Calculated properties

amorphous HfO2 with 6.7 OH/nm², inhibitor layer of chlorotrimethylsilane (bound by SiMe3Cl + H* → SiC3H9* + HCl), 1.19 nm² cell
functional: optB88-vdW//r2SCAN+rVV10
remark: r2SCAN+rVV10 missed its lab check on layers' densities and losses; one patch of a glass that a learned potential made
saturation coverage, until sites run out or further molecules gain over 0.5 eV less than the first: 3.3 molecules per nm²